When mobile holes (h⁺) in Ge(SO3)2 (space group #14) is calculated with r2SCAN with spin–orbit coupling (remark: The holes are so heavy that they may hop rather than move in bands, which the calculation assumes), the Seebeck coefficient at 600 K (doping 1e+18 per cm³) is 865 μV/K, the Seebeck coefficient at 600 K (doping 1e+19 per cm³) is 666 μV/K, the Seebeck coefficient at 600 K (doping 1e+20 per cm³) is 468 μV/K and the Seebeck coefficient at 600 K (doping 1e+21 per cm³) is 269 μV/K.
We ran r2SCAN with spin–orbit coupling on holes in Cu2O (space group Fd-3m) (remark: The undoped crystal's own electrons and holes change the coefficient by 10 μV/K or more up to 10¹⁸ per cm³ at 900 K, and the second set's often at heavier doping and lower temperature too. Those values hang on the gap, and on giving electrons and holes the same relaxation time. r2SCAN usually makes a gap too narrow. HSE06 gives these bands a gap of 2.55 eV) and found that its Seebeck coefficient at 600 K (doping 1e+18 per cm³) is 696 μV/K, its Seebeck coefficient at 600 K (doping 1e+19 per cm³) is 498 μV/K, its Seebeck coefficient at 600 K (doping 1e+20 per cm³) is 308 μV/K and its Seebeck coefficient at 600 K (doping 1e+21 per cm³) is 154 μV/K.
When mobile holes (h⁺) in TiO(SO4) (titanium oxide sulfate) (space group #15) is calculated with r2SCAN with spin–orbit coupling (remark: The holes are so heavy that they may hop rather than move in bands, which the calculation assumes), the Seebeck coefficient at 600 K (doping 1e+18 per cm³) is 801 μV/K, the Seebeck coefficient at 600 K (doping 1e+19 per cm³) is 603 μV/K, the Seebeck coefficient at 600 K (doping 1e+20 per cm³) is 404 μV/K and the Seebeck coefficient at 600 K (doping 1e+21 per cm³) is 203 μV/K.
We ran r2SCAN with spin–orbit coupling on electrons in Cd8Te7Se (space group F-43m) and found that its Seebeck coefficient at 600 K (doping 1e+18 per cm³) is -291 μV/K and its Seebeck coefficient at 600 K (doping 1e+19 per cm³) is -125 μV/K.
When CB electrons in Sr4HfTi3O12 (space group #65) is calculated with r2SCAN with spin–orbit coupling, the Seebeck coefficient at 600 K (doping 1e+18 per cm³) is -593 μV/K, the Seebeck coefficient at 600 K (doping 1e+19 per cm³) is -395 μV/K, the Seebeck coefficient at 600 K (doping 1e+20 per cm³) is -199 μV/K and the Seebeck coefficient at 600 K (doping 1e+21 per cm³) is -77 μV/K.
We ran HSE06 with spin–orbit coupling on holes in hexagonal Ge2Sb2Te5 (space group P-3m1) and found that its Seebeck coefficient at 600 K (doping 1e+18 per cm³) is 26 μV/K, its Seebeck coefficient at 600 K (doping 1e+19 per cm³) is 53 μV/K, its Seebeck coefficient at 600 K (doping 1e+20 per cm³) is 111 μV/K and its Seebeck coefficient at 600 K (doping 1e+21 per cm³) is 16 μV/K.
We ran r2SCAN with spin–orbit coupling on electrons in NaAuSe2 (space group P21/c) (remark: The undoped crystal's own electrons and holes change the coefficient by 10 μV/K or more up to 10¹⁸ per cm³ at 900 K, and the second set's often at heavier doping and lower temperature too. Those values hang on the gap, and on giving electrons and holes the same relaxation time. r2SCAN usually makes a gap too narrow. HSE06 gives these bands a gap of 1.56 eV) and found that its Seebeck coefficient at 600 K (doping 1e+18 per cm³) is -726 μV/K, its Seebeck coefficient at 600 K (doping 1e+19 per cm³) is -528 μV/K, its Seebeck coefficient at 600 K (doping 1e+20 per cm³) is -330 μV/K and its Seebeck coefficient at 600 K (doping 1e+21 per cm³) is -138 μV/K.
We ran HSE06 with spin–orbit coupling on holes in ZnGaPS (space group R3m) and found that its Seebeck coefficient at 600 K (doping 1e+18 per cm³) is 591 μV/K, its Seebeck coefficient at 600 K (doping 1e+19 per cm³) is 395 μV/K, its Seebeck coefficient at 600 K (doping 1e+20 per cm³) is 212 μV/K and its Seebeck coefficient at 600 K (doping 1e+21 per cm³) is 79 μV/K.
When mobile holes (h⁺) in Ag2GeSeS2 (space group #36) is calculated with HSE06 with spin–orbit coupling, the Seebeck coefficient at 600 K (doping 1e+18 per cm³) is 672 μV/K, the Seebeck coefficient at 600 K (doping 1e+19 per cm³) is 474 μV/K, the Seebeck coefficient at 600 K (doping 1e+20 per cm³) is 282 μV/K and the Seebeck coefficient at 600 K (doping 1e+21 per cm³) is 120 μV/K.
When electrons in Hf2TiPt4Sb4 (space group I-42m) is calculated with r2SCAN with spin–orbit coupling (remark: The undoped crystal's own electrons and holes change the coefficient by 10 μV/K or more up to 10¹⁸ per cm³ at 900 K, and the second set's often at heavier doping and lower temperature too. Those values hang on the gap, and on giving electrons and holes the same relaxation time. HSE06 gives these bands a gap of 1.19 eV), the Seebeck coefficient at 600 K (doping 1e+18 per cm³) is -558 μV/K, the Seebeck coefficient at 600 K (doping 1e+19 per cm³) is -366 μV/K, the Seebeck coefficient at 600 K (doping 1e+20 per cm³) is -216 μV/K and the Seebeck coefficient at 600 K (doping 1e+21 per cm³) is -138 μV/K.
We ran r2SCAN with spin–orbit coupling on CB electrons in La6CrO12 (space group #148) (remark: The undoped crystal's own electrons and holes change the coefficient by 10 μV/K or more up to 10¹⁸ per cm³ at 600 K and up to 10²⁰ at 900 K, and the second set's often at heavier doping and lower temperature too. Those values, of which some even have their sign reversed, hang on the gap, and on giving electrons and holes the same relaxation time. r2SCAN usually makes a gap too narrow. HSE06 gives these bands a gap of 2.03 eV; The electrons are so heavy that they may hop rather than move in bands, which the calculation assumes) and found that its Seebeck coefficient at 600 K (doping 1e+18 per cm³) is -784 μV/K, its Seebeck coefficient at 600 K (doping 1e+19 per cm³) is -617 μV/K, its Seebeck coefficient at 600 K (doping 1e+20 per cm³) is -419 μV/K and its Seebeck coefficient at 600 K (doping 1e+21 per cm³) is -218 μV/K.
When CB electrons in LiAsSe2 (space group #9) is calculated with r2SCAN with spin–orbit coupling (remark: The undoped crystal's own electrons and holes change the coefficient by 10 μV/K or more up to 10¹⁸ per cm³ at 900 K, and the second set's often at heavier doping and lower temperature too. Those values hang on the gap, and on giving electrons and holes the same relaxation time. r2SCAN usually makes a gap too narrow. HSE06 gives these bands a gap of 1.21 eV), the Seebeck coefficient at 600 K (doping 1e+18 per cm³) is -590 μV/K, the Seebeck coefficient at 600 K (doping 1e+19 per cm³) is -393 μV/K, the Seebeck coefficient at 600 K (doping 1e+20 per cm³) is -199 μV/K and the Seebeck coefficient at 600 K (doping 1e+21 per cm³) is -59 μV/K.
When CB electrons in HfPtGe (space group #62) is calculated with HSE06 with spin–orbit coupling, the Seebeck coefficient at 600 K (doping 1e+18 per cm³) is -15 μV/K, the Seebeck coefficient at 600 K (doping 1e+19 per cm³) is -18 μV/K, the Seebeck coefficient at 600 K (doping 1e+20 per cm³) is -41 μV/K and the Seebeck coefficient at 600 K (doping 1e+21 per cm³) is -40 μV/K.
When CB electrons in Hg(NH2)Cl (mercury amide chloride) (space group #51) is calculated with r2SCAN with spin–orbit coupling, the Seebeck coefficient at 600 K (doping 1e+18 per cm³) is -517 μV/K, the Seebeck coefficient at 600 K (doping 1e+19 per cm³) is -320 μV/K and the Seebeck coefficient at 600 K (doping 1e+20 per cm³) is -140 μV/K.
We ran HSE06 with spin–orbit coupling on electrons in InAlF4 (space group C2/c) and found that its Seebeck coefficient at 600 K (doping 1e+18 per cm³) is -678 μV/K, its Seebeck coefficient at 600 K (doping 1e+19 per cm³) is -479 μV/K, its Seebeck coefficient at 600 K (doping 1e+20 per cm³) is -281 μV/K and its Seebeck coefficient at 600 K (doping 1e+21 per cm³) is -95 μV/K.
We ran HSE06 with spin–orbit coupling on electrons in Zn2GeSiN4 (space group I-42m) and found that its Seebeck coefficient at 600 K (doping 1e+18 per cm³) is -422 μV/K, its Seebeck coefficient at 600 K (doping 1e+19 per cm³) is -230 μV/K and its Seebeck coefficient at 600 K (doping 1e+20 per cm³) is -80 μV/K.
We ran r2SCAN with spin–orbit coupling on holes in RhAsS4 (space group C2/m) (remark: The undoped crystal's own electrons and holes change the coefficient by 10 μV/K or more up to 10¹⁹ per cm³ at 900 K, and the second set's often at heavier doping and lower temperature too. Those values hang on the gap, and on giving electrons and holes the same relaxation time. r2SCAN usually makes a gap too narrow. HSE06 gives these bands a gap of 1.41 eV) and found that its Seebeck coefficient at 600 K (doping 1e+18 per cm³) is 784 μV/K, its Seebeck coefficient at 600 K (doping 1e+19 per cm³) is 591 μV/K, its Seebeck coefficient at 600 K (doping 1e+20 per cm³) is 393 μV/K and its Seebeck coefficient at 600 K (doping 1e+21 per cm³) is 198 μV/K.
When mobile holes (h⁺) in SrAu2P4 (space group #70) is calculated with HSE06 with spin–orbit coupling, the Seebeck coefficient at 600 K (doping 1e+18 per cm³) is 284 μV/K, the Seebeck coefficient at 600 K (doping 1e+19 per cm³) is 372 μV/K, the Seebeck coefficient at 600 K (doping 1e+20 per cm³) is 185 μV/K and the Seebeck coefficient at 600 K (doping 1e+21 per cm³) is 34 μV/K.
When CB electrons in orthorhombic silver tantalate is calculated with r2SCAN with spin–orbit coupling, the Seebeck coefficient at 600 K (doping 1e+18 per cm³) is -663 μV/K, the Seebeck coefficient at 600 K (doping 1e+19 per cm³) is -466 μV/K, the Seebeck coefficient at 600 K (doping 1e+20 per cm³) is -278 μV/K and the Seebeck coefficient at 600 K (doping 1e+21 per cm³) is -115 μV/K.
When CB electrons in MgHfWO6 (space group #102) is calculated with HSE06 with spin–orbit coupling, the Seebeck coefficient at 600 K (doping 1e+18 per cm³) is -739 μV/K, the Seebeck coefficient at 600 K (doping 1e+19 per cm³) is -541 μV/K, the Seebeck coefficient at 600 K (doping 1e+20 per cm³) is -343 μV/K and the Seebeck coefficient at 600 K (doping 1e+21 per cm³) is -152 μV/K.
We ran HSE06 with spin–orbit coupling on CB electrons in BaAu2P4 (space group #70) and found that its Seebeck coefficient at 600 K (doping 1e+18 per cm³) is -604 μV/K, its Seebeck coefficient at 600 K (doping 1e+19 per cm³) is -424 μV/K, its Seebeck coefficient at 600 K (doping 1e+20 per cm³) is -238 μV/K and its Seebeck coefficient at 600 K (doping 1e+21 per cm³) is -93 μV/K.
When CB electrons in AgInS2 (silver indium disulfide) (space group #166) is calculated with HSE06 with spin–orbit coupling, the Seebeck coefficient at 600 K (doping 1e+18 per cm³) is -532 μV/K, the Seebeck coefficient at 600 K (doping 1e+19 per cm³) is -336 μV/K and the Seebeck coefficient at 600 K (doping 1e+20 per cm³) is -152 μV/K.
When mobile holes (h⁺) in Mg2C (magnesium methanide) (space group #225) is calculated with HSE06 with spin–orbit coupling, the Seebeck coefficient at 600 K (doping 1e+18 per cm³) is 760 μV/K, the Seebeck coefficient at 600 K (doping 1e+19 per cm³) is 562 μV/K, the Seebeck coefficient at 600 K (doping 1e+20 per cm³) is 364 μV/K and the Seebeck coefficient at 600 K (doping 1e+21 per cm³) is 173 μV/K.
We ran HSE06 with spin–orbit coupling on CB electrons in lautite (CuAsS) (space group #62) and found that its Seebeck coefficient at 600 K (doping 1e+18 per cm³) is -557 μV/K, its Seebeck coefficient at 600 K (doping 1e+19 per cm³) is -393 μV/K, its Seebeck coefficient at 600 K (doping 1e+20 per cm³) is -216 μV/K and its Seebeck coefficient at 600 K (doping 1e+21 per cm³) is -67 μV/K.